orthorhombic Hf0.5Zr0.5O2(100) on amorphous SiO2, Hf atom (bonded to 6 O at 2.03 to 2.58 Å and 1 N at 2.14 Å; bonded to the added N; 0.8 Å into the orthorhombic Hf0.5Zr0.5O2 from the interface) at an O vacancy with added N (charge +1; 0.6 Å into the orthorhombic Hf0.5Zr0.5O2 from the interface) in a stack | PBEsol ΔSCF on HSE06 geometries (remark: atoms' shifts narrowly missed their lab check; one small model of the interface; the alloy is an ordered stand-in; includes a wider rearrangement of the stack; the frozen core made Hf's shifts 21% too large in test molecules) | core-level Hf 4f binding-energy shift (relative to the mean line inside the orthorhombic Hf0.5Zr0.5O2 without the defect): 0.22 eV | initial-state part of the Hf 4f shift (relative to the mean line inside the orthorhombic Hf0.5Zr0.5O2 without the defect): 0.19 eV | final-state (screening) part of the Hf 4f shift (relative to the mean line inside the orthorhombic Hf0.5Zr0.5O2 without the defect): 0.03 eV
monoclinic-phase (001) HfO₂ on top of a-SiO₂, Hf atom (bonded to 7 O at 2.02 to 2.31 Å; 6.5 Å from the defect's centre; 4.1 Å into the monoclinic HfO2 from the interface) at interstitial H (charge +1; 0.2 Å into the monoclinic HfO2 from the interface) in a stack | HSE06 ΔSCF (remark: atoms' shifts narrowly missed their lab check; one small model of the interface; the frozen core made Hf's shifts 21% too large in test molecules) | core-level Hf 4f binding-energy shift (relative to the mean line inside the monoclinic HfO2 without the defect): 0.10 eV
a-HfO₂ on monolayer WS₂, Hf atom (bonded to 5 O at 2.07 to 2.17 Å and 1 Hf at 3.42 Å; 1.9 Å from the defect's centre; 5.0 Å into the amorphous HfO2 from the interface) at an O vacancy (charge 0; 3.2 Å into the amorphous HfO2 from the interface) in a stack | r²SCAN ΔSCF on HSE06+D3(BJ) geometries (remark: atoms' shifts narrowly missed their lab check; one small model of the interface; the frozen core made Hf's shifts 21% too large in test molecules) | core-level Hf 4f binding-energy shift (relative to the mean line inside the amorphous HfO2 without the defect): -0.57 eV
monoclinic HfO2(010) between TiN(001) electrodes with 7.5 more O per nm², Hf atom (bonded to 7 O at 2.05 to 2.40 Å and 1 F at 2.69 Å; bonded to the added F; 3.2 Å into the monoclinic HfO2(010) from the electrode's outer plane) at interstitial F (0.6 Å outside the electrode's outer plane) in a stack | PBEsol ΔSCF on r²SCAN geometries (remark: atoms' shifts narrowly missed their lab check; one small model of the interface; includes a wider rearrangement of the stack; atoms move off their sites; the frozen core made Hf's shifts 21% too large in test molecules) | core-level Hf 4f binding-energy shift (relative to the same atom without the defect): 0.23 eV | initial-state part of the Hf 4f shift (relative to the same atom without the defect): 0.26 eV | final-state (screening) part of the Hf 4f shift (relative to the same atom without the defect): -0.03 eV
m-hafnium dioxide, Ba–S complex (BaHf–SO), charge -2, on the O site with 3 Hf at 2.04 to 2.14 Å, atom: Hf with 6 O at 2.02 to 2.25 Å and 1 S at 2.44 Å, 2.4 Å from the defect | r²SCAN ΔSCF (remark: such values missed their lab check, which had only other elements; the frozen core may make Hf's shifts 10 to 20% too large) | core-level Hf 4f binding-energy shift (relative to the perfect crystal): -0.70 eV | initial-state part of the Hf 4f shift (relative to the perfect crystal): -0.50 eV | final-state (screening) part of the Hf 4f shift (relative to the perfect crystal): -0.20 eV
Hf₀.₅Zr₀.₅O₂/SiO₂/Si(001), Hf atom (bonded to 5 O at 1.89 to 2.17 Å; 2.9 Å from the defect's centre; 2.8 Å into the amorphous Hf0.5Zr0.5O2 from the SiO2/Hf0.5Zr0.5O2 interface nearest the channel's lower face) at interstitial H (charge +1; 4.9 Å into the amorphous Hf0.5Zr0.5O2 from the SiO2/Hf0.5Zr0.5O2 interface nearest the channel's upper face) in a stack | r²SCAN ΔSCF on HSE06 geometries (remark: atoms' shifts narrowly missed their lab check; one small model of the interface; without the defect, a final state kept from drawing electrons into an empty level; a final state kept from drawing electrons into an empty level; the frozen core made Hf's shifts 21% too large in test molecules) | core-level Hf 4f binding-energy shift (relative to the same atom without the defect): 0.13 eV
HfO₂/SiO₂/Si(110), Hf atom (bonded to 5 O at 1.97 to 2.16 Å; 2.1 Å from the defect's centre; 3.2 Å into the amorphous HfO2 from the SiO2/HfO2 interface nearest the channel's upper face) at an O vacancy (charge 0; 2.9 Å into the amorphous HfO2 from the SiO2/HfO2 interface nearest the channel's upper face) in a stack | PBEsol ΔSCF on HSE06 geometries (remark: atoms' shifts narrowly missed their lab check; one small model of the interface; without the defect, a final state kept from drawing electrons into an empty level; a final state kept from drawing electrons into an empty level; the frozen core made Hf's shifts 21% too large in test molecules) | core-level Hf 4f binding-energy shift (relative to the same atom without the defect): -0.42 eV | initial-state part of the Hf 4f shift (relative to the same atom without the defect): -0.07 eV | final-state (screening) part of the Hf 4f shift (relative to the same atom without the defect): -0.35 eV